Calculations on the reaction O-H* + Ru(EtCp)2 → O-Ru(EtCp)* + EtCpH (Ru(EtCp)2 = bis(ethylcyclopentadienyl)ruthenium) at a full inhibitor layer of (3-aminopropyl)triethoxysilane (bound by APTES + H* → SiC7H18NO2* + C2H6O; 0.7 per nm²) on methylated amorphous SiO2 with 2.8 Si-CH3/nm² and 1.4 OH/nm² (model of SiOCH) (1.45 nm² supercell, gas pressure 10 Pa) with transition-state theory on r2SCAN+rVV10 (remark: not checked against measurements; one patch of a glass that a learned potential made; the slab may have a lower form; with estimated vibrations) yield a log10 of the net rate per site in s⁻¹ at 150 °C, ignoring competing reactions of -26.9, a log10 of the net rate per site in s⁻¹ at 250 °C, ignoring competing reactions of -21.0 and a log10 of the net rate per site in s⁻¹ at 350 °C, ignoring competing reactions of -17.1.

With transition-state theory on optB88-vdW//r2SCAN+rVV10, we obtain for (diisopropylamino)silane adsorbed on a full inhibitor layer of aniline (bound by aniline → C6H6N* + ½ H2; 2.7 per nm²) on bare W(110) (1.48 nm² cell, gas at 10 Pa) (remark: not checked against measurements; the inhibitors move aside, over an unknown barrier; with estimated vibrations) a log10 of the equilibrium fractional coverage of the molecular (non-dissociated) precursor state at 250 °C, ignoring its reactions of -0.3.

With r2SCAN+rVV10, we obtain for H2 adsorbed on Cu2O(100) with 5.6 bridging OH per nm² (a model of copper's native oxide), carrying the product of O-H* + WCl5 → O-WCl4* + HCl (A = 1.43 nm² per cell) an adsorption-induced dipole moment per cell, positive if its positive end points away from the surface of 0.10 e Å, a ΔZPE for adsorption of 0.11 eV and an entropy change on adsorption (harmonic approximation, 250 °C, 1 bar) of -101 J/(mol K).

Calculations on the reaction C2H3O2* → C2H3O* + O* at a full inhibitor layer of acetic acid (bound by AcOH + OH* → C2H3O2* + H2O; 3.8 per nm²) on amorphous RuO2 film on Ru(0001) bearing 3.8 OH/nm² (model of the native oxide on Ru) (A = 1.57 nm² per cell) with rev-vdW-DF2//r2SCAN+rVV10 (remark: r2SCAN+rVV10 missed its lab check on layers' densities and losses; its electronic state is in doubt; one patch of a glass that a learned potential made; the products may lie far above their lowest places) yield a reaction energy to the adsorbed products of 1.51 eV.

Calculations on dicarbonyl(cyclopentadienyl)cobalt adsorbed on a full inhibitor layer of acetylacetone (enol) (bound by Hacac → C5H7O2* + ½ H2; 2.7 per nm²), less one molecule per cell, on clean (0001) facet of Co (A = 1.47 nm² per cell) with transition-state theory on optB88-vdW//r2SCAN+rVV10 (remark: not checked against measurements; with estimated vibrations) yield an Arrhenius parameter Ea of molecular desorption at 250 °C of 2.12 eV, a log10[k_des,mol (s⁻¹)] at 150 °C of -6.6, a log10[k_des,mol (s⁻¹)] at 250 °C of -1.8 and a log10[k_des,mol (s⁻¹)] at 350 °C of 1.5.

Calculations on the reaction Ru(tmm)(CO)3 → Ru(tmm)(CO)2* + CO* (Ru(tmm)(CO)3 = tricarbonyl(trimethylenemethane)ruthenium) at a full inhibitor layer of butyl(dimethylamino)dimethylsilane (bound by SiMe2(nBu)(NMe2) → SiC8H20N* + ½ H2; 1.9 per nm²), less one molecule per cell, on clean (0001) facet of Ru (A = 1.57 nm² per cell) with rev-vdW-DF2//r2SCAN+rVV10 (remark: not checked against measurements) yield an apparent activation energy relative to the separated reactants of -3.18 eV, a barrier height measured from the adsorbed state of 0.13 eV, an ETS(inhibited) − ETS(uninhibited), each at its best site of 0.15 eV and a ΔEr for forming the adsorbed products from the non-interacting reactants of -3.22 eV.

Calculations on the reaction Hf(NEtMe)4 → HfC12H32N4(H)* (in which the surface's O-H bond parts, with what it took from the surface in brackets; Hf(NEtMe)4 = tetrakis(ethylmethylamido)hafnium) on OH-terminated amorphous HfO2 (6.7 OH nm⁻²) (A = 1.19 nm² per cell) with rev-vdW-DF2//r2SCAN+rVV10 (remark: not checked against measurements; one patch of a glass that a learned potential made) yield a ΔEr for forming the adsorbed products from the non-interacting reactants of -2.44 eV.

Calculations on H2 adsorbed on Si(100)-(2×1), with one H on each dimer atom, carrying the product of Si-H* + Ru(cymene)(chd) → Si-Ru(cymene)(chd·H)* (1.18 nm² cell) with r2SCAN+rVV10 (remark: not checked against measurements; the precursor's own reaction is doubtful) yield a molecular adsorption energy (negative if bound) of -0.06 eV.

With transition-state theory on optB88-vdW//r2SCAN+rVV10, we obtain for the reaction MoO2(acac)* + H2 → MoHO2* + Hacac on O-MoO2(acac)*-modified a-TiO2 (4.1 OH per square nanometre), the chemisorbed product of O-H* + MoO2(acac)2 → O-MoO2(acac)* + Hacac (1.46 nm² supercell, gas pressure 10 Pa) (remark: not checked against measurements; one patch of a glass that a learned potential made; the precursor's own reaction is doubtful) an Ea for desorption of the gaseous product (Arrhenius, 250 °C) of 1.29 eV and a base-10 logarithm of the product desorption rate constant in s⁻¹ at 250 °C of 5.7.

Calculations on the reaction Ru(EtCp)2 → Ru(EtCp)* + EtCp* (Ru(EtCp)2 = bis(ethylcyclopentadienyl)ruthenium) at a full inhibitor layer of 1,2-ethanedithiol (bound by ethanedithiol → C2H5S2* + ½ H2; 6.1 per nm²) on clean (111) facet of Cu (1.48 nm² supercell, gas pressure 10 Pa) with transition-state theory on r2SCAN+rVV10 (remark: not checked against measurements; a surface atom is drawn up, over an unknown barrier; from a constrained structure, not a true saddle; the final products' energy is unknown; with estimated vibrations) yield a log10 of the net rate per site in s⁻¹ at 150 °C, ignoring competing reactions of -30.9, a log10 of the net rate per site in s⁻¹ at 250 °C, ignoring competing reactions of -25.1 and a log10 of the net rate per site in s⁻¹ at 350 °C, ignoring competing reactions of -21.2.

With r2SCAN+rVV10, we obtain for bis(acetylacetonato)dioxomolybdenum adsorbed on a full inhibitor layer of aniline (bound by aniline → C6H6N* + ½ H2; 4.5 per nm²) on bare TiN(100) surface (A = 1.78 nm² per cell) (remark: its electronic state is in doubt) a shortest C–H distance between the molecule and an inhibitor (C in the molecule, H in the inhibitor) of 2.47 Å, a vertical distance of the precursor's Mo above the undisturbed layer's highest heavy atom of 3.5 Å and a net Bader charge of the adsorbed molecule of -0.02 e.

Calculations on the reaction O-H* + Ru(C6H6)(chd) → O-Ru(C6H6)(chd·H)* (Ru(C6H6)(chd) = (benzene)(1,3-cyclohexadiene)ruthenium) on hydroxylated monoclinic ZrO2(-111), with 4.5 bridging OH per nm² (1.33 nm² cell, gas at 10 Pa) with transition-state theory on r2SCAN+rVV10 (remark: this method missed its lab check on sticking probabilities; a lower path may exist; the product can fall back, so it assumes a further step that takes 1 s; the saddle may be that of another motion; with estimated vibrations) yield a log10 of the net rate per site in s⁻¹ at 150 °C, ignoring competing reactions of -15.1, a log10 of the net rate per site in s⁻¹ at 250 °C, ignoring competing reactions of -15.1, a log10 of the net rate per site in s⁻¹ at 350 °C, ignoring competing reactions of -15.1 and a log10 of the net rate per site in s⁻¹ at 450 °C, ignoring competing reactions of -15.2.

With transition-state theory on optB88-vdW//r2SCAN+rVV10, we obtain for WOCl4 adsorbed on a full inhibitor layer of aniline (bound by aniline + OH* → C6H6N* + H2O; 4.5 per nm²) on amorphous Al2O3 with 7.2 OH per nm² (1.11 nm² cell) (remark: not checked against measurements; one patch of a glass that a learned potential made; the slab has a lower form; with estimated vibrations) a log10[k_des,mol (s⁻¹)] at 250 °C of 11.5 and a log10[k_des,mol (s⁻¹)] at 400 °C of 12.7.

With r2SCAN+rVV10, we obtain for the reaction MoO2Br2 → MoOBr2* + O* on distorted cubic TaN(100), bare (A = 1.54 nm² per cell) (remark: this method missed its lab check on barriers; a higher saddle may lie on the way; its electronic state is in doubt; other bonds change too; the ideal slab's distortion is peculiar to this cell; the saddle may be that of another motion) a barrier height measured from the adsorbed state of 1.21 eV and an apparent activation energy relative to the separated reactants of -5.55 eV.

Calculations on the reaction Ge-H* + Ru(EtCp)2 → Ge-Ru(EtCp)* + EtCpH (Ru(EtCp)2 = bis(ethylcyclopentadienyl)ruthenium) on (2×1)-reconstructed Si0.5Ge0.5(100) with each dimer atom capped by one H (A = 1.22 nm² per cell) with optB88-vdW//r2SCAN+rVV10 (remark: not checked against measurements; one random arrangement of the alloy) yield a ΔEr for forming the adsorbed products from the non-interacting reactants of 0.10 eV, an overall energy change of reaction from isolated reactants to isolated products of 1.48 eV, a ΔE, separated reactants → separated products, annealed surface of 1.38 eV and an energy cost of desorbing the volatile by-product of 1.38 eV.

With rev-vdW-DF2//r2SCAN+rVV10, we obtain for tricarbonyl(trimethylenemethane)ruthenium adsorbed on a full inhibitor layer of aniline (bound by aniline → C6H6N* + ½ H2; 3.0 per nm²), less one molecule per cell, on clean (111) facet of Rh (A = 0.99 nm² per cell) (remark: not checked against measurements; its electronic state is in doubt; r2SCAN+rVV10's magnetism here may be an artefact) a molecular adsorption energy (negative if bound) of -0.64 eV.